Simulation summary

Crystal & Symmetry & Theory & Surface energy [J m-2] \\
\hline
(110) Ag2S3Si surface & Cc & r²SCAN+rVV10 & 0.5 \\
(001) Ag5Au5Zn2 surface & C2/m & DFT (r2SCAN) & 1.0 \\
(10-2) GeMgNa2O4 surface & Pc & DFT (r2SCAN) & 1.0 \\
(112) AsCuHTb surface & P4/nmm & DFT (r2SCAN) & 1.0 \\